First-principles data

Crystal & Space group & Case & Theory & Remark & Result \\
\hline
diamond cubic Si & Fd-3m & As_i, charge 0, spin 1/2, about Cs symmetry, nucleus: Si with 1 As at 2.27 Å and 3 Si at 2.31 to 2.36 Å, 2.27 Å from the atom with the most spin & HSE06 & - & spin-up minus spin-down electron count in the atom's Voronoi cell 0.013 electrons; atomic s spin population ρs (PAW sphere) -0.002 electrons; p-orbital spin population in the atom's PAW sphere -0.007 electrons; Nd↑ − Nd↓ in the atom's PAW sphere 0.006 electrons \\
InGaZnO4 & P2/m & N_i, Ga and Zn ordered in rows, charge +2, spin 1/2, about Cs symmetry, nucleus: Ga with 5 O at 1.83 to 2.09 Å, 2.47 Å from the atom with the most spin & HSE06 & - & spin-up minus spin-down electron count in the atom's Voronoi cell -0.001 electrons; atomic s spin population ρs (PAW sphere) -0.001 electrons; p-orbital spin population in the atom's PAW sphere -0.001 electrons; Nd↑ − Nd↓ in the atom's PAW sphere 0.001 electrons \\
ferroelectric orthorhombic HfO2 & - & O_i, charge +1, spin 1/2, about C1 symmetry, nucleus: Hf with 7 O at 2.03 to 2.25 Å, 4.56 Å from the atom with the most spin & DD-PBE0 on HSE06 geometries & this charge is never the stable one; the electron may be partly the host's own & spin-up minus spin-down electron count in the atom's Voronoi cell 0.002 electrons \\
Ge-I & - & B_Ge-V_Ge associate, at the measured lattice, charge 0, spin 1/2, about Cs symmetry, nucleus: Ge with 4 Ge at 2.45 to 2.48 Å, 5.95 Å from the atom with the most spin, mean of 2 alike & PBEsol on HSE06 geometries & sensitive to the k-mesh & spin-up minus spin-down electron count in the atom's Voronoi cell 0.023 electrons \\
3C-SiC & F-43m & F_C, 3C polytype, charge +2, spin 1/2, about C3v symmetry, nucleus: F with 1 Si at 1.82 Å, part of the defect, 2.35 Å from the atom with the most spin & PBEsol on HSE06 geometries & probably depends on the cell's size & spin-up minus spin-down electron count in the atom's Voronoi cell 0.041 electrons \\
β-Si3N4 & P6_3/m & O_N, charge -2, spin 1/2, on the N site with 3 Si at a mean 1.74 Å, about C1 symmetry, nucleus: Si with 1 O at 1.65 Å and 3 N at 1.75 to 1.82 Å, with the most spin & r2SCAN on HSE06 geometries & this charge is never the stable one & spin-up minus spin-down electron count in the atom's Voronoi cell 0.266 electrons \\
α-quartz SiO2 & - & C_Si-Sn_Si associate, charge +1, spin 1/2, about C1 symmetry, nucleus: Si with 4 O at 1.61 to 1.62 Å, 4.16 Å from the atom with the most spin & DD-PBE0 on HSE06 geometries & - & spin-up minus spin-down electron count in the atom's Voronoi cell 0.000 electrons \\
zincblende GaAs & - & V_As, charge +2, spin 1/2, about C3v symmetry, nucleus: Ga with 4 As at 2.45 to 2.49 Å, 3.84 Å from the atom with the most spin, mean of 6 alike & PBEsol on HSE06 geometries & this charge is never the stable one & spin-up minus spin-down electron count in the atom's Voronoi cell 0.007 electrons \\